First-principles data

We ran PET-OMAD-S (machine-learned potential) on Ti2NbSi6 (C222) (uniaxial strain ε = -1.5% along [010]) and found that its V/N is 13.9 Å³ per atom.
When Zn3MgO4 (P3m1) (-1.2% equibiaxial strain in (0001)) is calculated with PBEsol, the energy difference ΔE with respect to the unstrained lattice is 2.451 meV per atom and the average in-plane normal stress (+ tensile, − compressive) is -2.611 GPa.
Measurements on unstrained Mg2GeO4 (spinel, Fd-3m) find a density of 4.38 g/cm³. When gamma-Mg2GeO4 (+2% equibiaxial strain in (110)) is calculated with PBEsol, the crystal density is 4.245 g/cm^3, the mean nearest-neighbour distance is 1.880 Å, the shortest O nearest-neighbour distance is 1.798 Å, the longest O bond length in the first coordination shell is 1.805 Å and the strain along the (110) plane normal is -1.149 %.
We ran r2SCAN on SnZnSi2O6 (C2/c) and found that its V/N is 13.3 Å³ per atom.
When GaBP2 (R3m) is calculated with GW (G0W0@PBE), the theoretical bandgap energy is 1.09 eV.
We ran GLLB-SC on Ga2In6Se5S3 (P3m1) (uniaxial strain ε = +3% along [1-100]) and found that its hole effective mass m_h* harmonically averaged over directions is 0.226 mₑ.
We ran PBEsol on 2H-SiGe and found that its lattice constant a is 3.913 Å, its lattice constant c is 6.463 Å, its crystal density is 3.903 g/cm^3, its mean nearest-neighbour distance is 2.401 Å, its shortest Si nearest-neighbour distance is 2.401 Å and its longest Si bond length in the first coordination shell is 2.418 Å.
When GeSiC2 (R3m) is calculated with PBE, the formation enthalpy is 0.07 eV atom⁻¹.
When Mg5Se2Te3 (C2/m) is calculated with r2SCAN, the V/N is 24.0 Å³ per atom.
When a two-dimensional crystal of InTe is calculated with LDA, the ionisation energy is 5.62 eV.
We ran PBEsol on ScInO3 (R32) and found that its formation enthalpy is -2.62 eV atom⁻¹.
When GaInP2 (P3m1) (P3m1-type order, 50% pairs of dissimilar atoms) is calculated with PET-MAD-S 1.6 (machine-learned potential), the V/N is 22.9 Å³ per atom.
We ran PBE on NaC8 (Fddd) and found that its crystal density is 1.981 g/cm^3, its mean nearest-neighbour distance is 1.581 Å, its lattice constant a is 4.985 Å, its length of lattice vector b is 8.635 Å, its lattice constant c is 18.55 Å and its Na-site bond length averaged over the 12 nearest neighbours is 2.730 Å.
We ran revPBE on Si2GeSn (P-4m2) (+1% biaxial strain in the (001) plane) and found that its energy difference ΔE with respect to the unstrained lattice is 1.721 meV per atom and its average in-plane normal stress (+ tensile, − compressive) is 1.060 GPa.
When TiHfO4 (I-4m2) (-1% equibiaxial strain in (001)) is calculated with PBEsol, the V/N is 12.5 Å³ per atom.
We ran r2SCAN on TaTiSi2 (R-3m) and found that its formation enthalpy is -0.28 eV atom⁻¹.
We ran HSE06 on Au2ZnHfS4 (I-42m) and found that its theoretical bandgap energy is 1.96 eV.
We ran PBEsol on Ag3InO2 (R-3m) (under an applied pressure of 7.5 GPa) and found that its DOS within ~0.2 eV of E_F is 0.193 states/eV per atom.
Measurements on GaSb (F-43m) find a Knoop hardness of 4.41 GPa (300 K), a longitudinal speed of sound of 4.3 km/s and a transverse speed of sound of 2.52 km/s. Measurements on GaSb (zincblende, F-43m) find a Poisson's ratio of 0.31 and a Debye temperature of 266 K (300 K). We ran PBE+D3 on wurtzite GaSb (P63mc) and found that its stiffness matrix element C44 is 23.58 GPa, its ν_VRH is 0.252, its H_V (empirical estimate) is 4.418 GPa, its longitudinal acoustic velocity (polycrystalline average) is 4.032 km s⁻¹, its transverse wave speed c_T in a polycrystalline solid is 2.322 km s⁻¹ and its Θ_D (elastic) is 249.0 K.
When MoVSe5 (Pm) (under an applied pressure of 2.5 GPa) is calculated with PBE (remark: doubtful: the cells may differ in a second way, such as a distortion that only some of them made, so their differences needn't come from the stated change), the V/N is 22.5 Å³ per atom.
We ran HSE06@PBE on HgMgSe2 (R3m) and found that its theoretical bandgap energy is 1.08 eV.
We ran SevenNet-0 (machine-learned potential) on Ni3Sn2Sb2 (Cm) and found that its bulk modulus B_0 is 88 GPa.
We ran PBEsol on Mn2VTiB2 (Fmm2) (+4.5% [010]/[100] shear strain) and found that its DOS within ~0.2 eV of E_F is 0.848 states/eV per atom, its spin polarization near the Fermi level is 8.80 %, its maximum spin magnetic moment on a single atom is 0.319 μB, its energy difference ΔE with respect to the unstrained lattice is 14.45 meV per atom and its shear component of the stress tensor is 10.58 GPa.
We ran PBEsol on GeSi3C3Sn (P3m1) (uniaxial strain ε = +1% along [1-100]) and found that its DOS within ~0.2 eV of E_F is 0.156 states/eV per atom.